DFT results

Calculations on Zr5AuBi3 (space group P63/mcm) with DFT-r2SCAN yield a states at the Fermi level per eV per atom of its element (Zr 4d) of 0.57, a states at the Fermi level per eV per atom of its element (Au 5d) of 0.098, a states at the Fermi level per eV per atom of its element (Bi 6s) of 0.011 and a states at the Fermi level per eV per atom of its element (Bi 6p) of 0.071.
Calculations on Ba3AuBi3 (space group Imm2) with r2SCAN+rVV10 yield a nearest neighbours (Au–Bi) of 2.77 Å, a nearest neighbours (Bi–Bi) of 3.23 Å, a nearest neighbours (Ba–Au) of 3.40 Å and a nearest neighbours (Ba–Bi) of 3.52 Å.
With r2SCAN with spin–orbit coupling, we obtain for RbK5H6 (space group C2/m) a r2SCAN gap with the coupling of 3.75 eV.
With DFT-r2SCAN, we obtain for V4Ni2P3 (space group Amm2) an electrons per atom (filled shells, V 3d) of 4.1, a band centre from the Fermi level (filled shells, V 3d) of -2.32 eV, an electrons per atom (filled shells, Ni 3d) of 8.8, a band centre from the Fermi level (filled shells, Ni 3d) of -2.85 eV, an electrons per atom (filled shells, P 3p) of 3.8 and a band centre from the Fermi level (filled shells, P 3p) of -5.47 eV.
Calculations on Ti3NbFe (space group C2/m) with DFT-r2SCAN (remark: metallic, and in good metals electrons carry most of the heat) yield a bulk over shear modulus of 2.82, a longitudinal sound speed of 5.48 km/s, a transverse sound speed of 2.69 km/s, a mean sound speed of 3.02 km/s, a Debye temperature of 359 K and a minimum lattice thermal conductivity of 0.96 W/(m K).
With DFT-r2SCAN, we obtain for Mg3Ni4As4 (space group Immm) a formation energy of -0.43 eV per atom.
Calculations on Ba4OF6 (space group P42/nmc) with DFT-r2SCAN yield a bulk over shear modulus of 2.73, a longitudinal sound speed of 4.21 km/s, a transverse sound speed of 2.09 km/s, a mean sound speed of 2.34 km/s, a Debye temperature of 251 K and a minimum lattice thermal conductivity of 0.60 W/(m K).
With DFT-r2SCAN, we obtain for Zr2Co3Al (space group P63/mmc) an interband ε2 (3 eV) of 15 and an interband ε2 (5 eV) of 8.3.
With r2SCAN+rVV10, we obtain for AuSe2Br (space group Cm) a field gradient Vzz (Br) of 24.7 ×10²¹ V/m², a field gradient's asymmetry (Br) of 0.69, a quadrupole coupling size (Br) of 184 MHz and a highest NQR line (Br) of 99.2 MHz.
With r2SCAN+rVV10 shifted to the HSE06 gap, we obtain for LiPbLaSe3 (space group P21/m) a refractive index at 589 nm (at 35° from a) of 3.11, a refractive index at 589 nm (along b) of 3.12 and a refractive index at 589 nm (at 24° from c) of 3.21.
Calculations on KTlMg2F6 (space group P4/mmm) with r2SCAN shifted to the HSE06 gap yield a refractive index at long wavelengths of 1.61, an electronic permittivity of 2.59, a refractive index at 589 nm of 1.63, a birefringence at long wavelengths of 0.011, a birefringence at 589 nm of 0.013 and a Abbe number of 45.
With DFT-r2SCAN, we obtain for Zr3N2 (space group P-3m1) a unscreened plasma energy of free electrons of 3.51 eV, a least unscreened plasma energy over polarisations of 3.43 eV, a lowest plasmon of 14.85 eV, a sunlight absorbed by an opaque piece of 41 %, a daylight through a 10 nm film of 21 % and a width of hyperbolic range of 0.00 eV.
Calculations on Zr4SiC2Sb (space group P-6m2) with DFT-r2SCAN yield a states at the Fermi level per eV per atom of its element (Zr 4d) of 0.60, a states at the Fermi level per eV per atom of its element (Si 3p) of 0.32, a states at the Fermi level per eV per atom of its element (C 2p) of 0.084, a states at the Fermi level per eV per atom of its element (Sb 5s) of 0.025 and a states at the Fermi level per eV per atom of its element (Sb 5p) of 0.64.
Calculations on YFeNiSi2 (space group I-4m2) with DFT-r2SCAN yield a log moment slope with log volume of 2.26 and a hydrostatic bulk modulus of 128 GPa.
With DFT-r2SCAN, we obtain for Ti4GeC2Bi (space group P-6m2) a formation energy of -0.72 eV per atom.
With r2SCAN+rVV10, we obtain for LiTlNbCl6 (space group P-31c) a nearest neighbours (Nb–Cl) of 2.43 Å, a nearest neighbours (Li–Cl) of 2.52 Å and a nearest neighbours (Tl–Cl) of 3.12 Å.